Computed values

With r²SCAN, we obtain for Ra4AuHg2Tl in R-3m, No. 166 a volume of 39 Å³ per atom.

With time-dependent LDA, we obtain for Li4EuP2 in R-3m, No. 166 a main EELS peak energy (TDDFT) of 14.6 eV.